Simulation summary

Calculations on oxygen-vacancy–nitrogen complex near the interface of an amorphous Al2O3 film on amorphous InGaZn4O7 (in the amorphous Al2O3, 1.9 Å away from interface 1) with HISS (remark: one site in one model; shallow levels aren't counted; includes a wider rearrangement of the stack; a more oxidized form may be more stable) yield a stable charge state at the VBM of amorphous InGaZn4O7 of 5 e.
Calculations on near-interface In_Hf in an a-HfO2/a-InGaZn4O7 stack (within a-HfO2, 2.6 Å beyond interface 1, first shell of 7 O) with TASK (remark: one site in one model; shallow levels aren't counted; includes a wider rearrangement of the stack) yield a stable charge state at the VBM of amorphous InGaZn4O7 of 1 e and a stable charge state with the Fermi level at the conduction band minimum of a-InGaZn4O7 of -1 e.